First-principles data

Crystal & Space group & Case & Theory & Strain energy [meV per atom] & ⟨σ$_∥$⟩ (tension positive) [GPa] \\
\hline
ScBi$_2$AlO$_6$ & R3, no. 146 & +1% biaxial strain in the (0001) plane & DFT (PBE) & 2.036 & 2.803 \\